With r²SCAN+rVV10, we obtain for the etch step (*O)2SiF2 + CHF3(g) → (*O)SiF3 + *OCHF2 (CHF3 breaking the Si-O back bond; once the site has reacted with 1 HF) on amorphous SiO2 with 4.1 OH per nm² (at the Si that starts bonded to F at 1.57, F at 1.58, O at 1.60 and O at 1.61 Å, whose 1.61 Å bond breaks, 1.45 nm² cell) (remark: one patch of a glass that a learned potential made; one site of one small amorphous model; the saddle may be that of another motion; the surface is metastable, as it has a lower form) a barrier ZPE correction (referenced to the adsorbed initial state) of -0.05 eV and a ZPE(TS) − ZPE(separated reactants) of -0.04 eV.